## Sn3SeTe2 (P-3m1)
CHGNet 0.3.0 (machine-learned potential) results
elastic modulus C11: 25.62 GPa
elastic modulus C12: 28.03 GPa
elastic modulus C13: 25.52 GPa
elastic modulus C33: 28.47 GPa
elastic modulus C44: -3.26 GPa

## TaAsF (P3m1, No. 156)
r2SCAN+rVV10 results
calculated VBM–CBM gap: 0.00 eV

## β-Ge3N4 (P63/m)
PBE results
G_Hill: 78.85 GPa
Hill Young's modulus E_H: 205.5 GPa
elastic modulus C11: 281.4 GPa
elastic modulus C12: 143.4 GPa
elastic modulus C13: 84.05 GPa
measured: Ge3N4 (γ, spinel, Fd-3m): shear modulus 141 GPa (nanoindentation)

## AlBNSb (Pmm2, No. 25)
rev-vdW-DF2 results
density of electronic states g(E) within roughly 0.2 eV on either side of the Fermi level: 0.244 states/eV per atom